Mn1 O5 Se2 (space group C2/c, #15) by optPBE-vdW → calculated largest energy gap near the Fermi level 1.635 eV, calculated E_gap (HOMO-LUMO) 1.635 eV